First-principles data

1. Y3La5O8H8 in P-4m2, No. 115: PBE excess enthalpy over a mechanical mixture of P4/nmm LaOH and P4/nmm YOH 17.99 meV atom⁻¹
2. YLaO2H2 in P4/nmm, No. 129: PW91 (remark: doubtful: it includes the strain energy of another functional's geometry) excess enthalpy over a mechanical mixture of P4/nmm LaOH and P4/nmm YOH 19.94 meV atom⁻¹